Simulation summary

Task: estimate the r2SCAN result for Sr3Si2SnGe in Imm2, No. 44.
Answer: formation energy from the elements -0.54 eV per atom

Q: What does r2SCAN+rVV10 give for NbRu5PtAl5 in I-4m2, No. 119?
A: The formation energy from the elements is -0.83 eV per atom.

Q: What does LDA give for Mg2CdZnSe4 in I-42m?
A: The formation energy from the elements is -0.90 eV per atom.

Task: estimate the PBEsol result for IrIn2 in Fm-3m, No. 225.
Answer: formation energy from the elements -0.16 eV per atom

Task: estimate the r2SCAN result for VMnCoPt in Pmmm (remark: doubtful).
Answer: formation energy from the elements -0.43 eV per atom

Task: estimate the r2SCAN+D3(BJ) result for TaMo3S4Te4 in Pm, No. 6.
Answer: formation energy from the elements -0.67 eV per atom

Q: What does r2SCAN+rVV10 give for Ti2CoPd in P4/mmm, No. 123?
A: The formation energy from the elements is -0.41 eV per atom.

Q: What does HSE06 give for Ti2Mo2C3 in R-3m, No. 166?
A: The formation energy from the elements is -0.37 eV per atom.